Formula; Space group; Method; Theoretical Eg in the Hubbard-I limit (zero or 4f-level-limited) [eV]
Eu2Si2O7; No. 12; PBEsol with Hubbard-I f levels; 3.4
Ba2EuTaO6; R-3; PBEsol with Hubbard-I f levels; 3.3
Eu2MoO4S2; No. 121; PBEsol with Hubbard-I f levels; 0.8
EuSiF6; R-3m; PBEsol with Hubbard-I f levels; 4.6
NaEuTi2O6; No. 1; PBEsol with Hubbard-I f levels; 3.1
La2CeAs3; No. 164; PBEsol with Hubbard-I f levels; 0.0
NaEuTiO4; No. 63; PBEsol with Hubbard-I f levels; 3.4
SmPb2Sn; No. 123; PBEsol with Hubbard-I 4f levels; 0.0